Simulation summary

- B2S3 (0 1 0) surface [Cm]: r2SCAN+rVV10 surface energy 0.8 J/m2